First-principles data

crystal; symmetry; method; result
Pd2TiIn; Fm-3m; DFT-PBE; spin magnetic moment of Ti 0.00 μB
L10 titanium aluminide; -; revPBE; spin magnetic moment of Ti 0.00 μB
TiFe; Pm-3m; DFT-PBEsol; "spin magnetic moment of Ti 0.00 μB; spin magnetic moment of Fe 0.00 μB"
beta-Ti3Au; -; RPBE; spin magnetic moment of Ti 0.00 μB
C14 TiCr2; -; vdW-DF2; "spin magnetic moment of Ti 0.00 μB; spin magnetic moment of Cr 0.00 μB"
TiAu2; I4/mmm; DFT (LDA); spin magnetic moment of Ti 0.20 μB
orthorhombic TiPd martensite; -; LAK; spin magnetic moment of Ti 0.79 μB
rhombohedral titanium(III) fluoride; R-3c; r²SCANh; spin magnetic moment of Ti 0.72 μB
half-Heusler TiCoSn; -; optB88-vdW; "spin magnetic moment of Ti 0.26 μB; spin magnetic moment of Co 0.32 μB"
Ti2Ga; P6_3/mmc; BEEF-vdW; spin magnetic moment of Ti 0.00 μB
half-Heusler TiNiSb; -; revTPSS; spin magnetic moment of Ti 0.00 μB
tetragonal TiRh; -; HSE06+D3; spin magnetic moment of Ti 0.44 μB